Simulation summary

Compound & System & Method & Remark & Result \\
\hline
amorphous In-Ga oxide (In:Ga = 1:5) & Ga atom (neighbours O at 1.84, 1.84 and 1.86 Å; H at 1.67 and 1.93 Å; nearest metal In at 2.91 Å; 1.61 Å from the defect) at an O vacancy holding two H (charge 0; as two H on metals; the missing O was bonded to 1 In and 2 Ga; nearest metals Ga at 1.6 Å, Ga at 2.1 Å, In at 2.4 Å, Ga at 3.2 Å and Ga at 3.6 Å) & LAK on r2SCAN geometries & such values missed their lab check; a learned potential made the glass & nuclear quadrupole coupling constant C_Q of ⁷¹Ga 31.5 MHz; asymmetry parameter η of the electric field gradient tensor 0.18 \\
a-GaZnO (Ga:Zn = 2:1) & Ga atom (bonded to 4 O; 3.47 Å from the defect) at an O vacancy holding one H (charge +1; as H on metal; the missing O was bonded to 3 Ga; nearest metals Ga at 1.6 Å, Ga at 2.2 Å, Ga at 2.7 Å, Zn at 3.2 Å and Ga at 3.5 Å) & LAK on r2SCAN geometries & such values missed their lab check; a learned potential made the glass & nuclear quadrupole coupling constant C_Q of ⁷¹Ga 29.7 MHz \\
amorphous Ga-Zn oxide (Ga:Zn = 5:1) & Ga atom (bonded to 4 O; to 5 O without the defect; 1.65 Å from the defect) at an O vacancy (charge 0; the missing O was bonded to 3 Ga; nearest metals Ga at 1.6 Å, Ga at 1.7 Å, Ga at 2.1 Å, Zn at 2.8 Å and Ga at 3.0 Å) & LAK on r2SCAN geometries & such values missed their lab check; a learned potential made the glass & nuclear quadrupole coupling constant C_Q of ⁷¹Ga 22.3 MHz \\
amorphous form of Ga$_2$O$_3$ & Ga atom (bonded to 5 O at 1.87 to 2.16 Å), no defects, quench #7 & HSE06 on r2SCAN geometries & such values missed their lab check; a learned potential made the glass & nuclear quadrupole coupling constant C_Q of ⁷¹Ga -20.9 MHz \\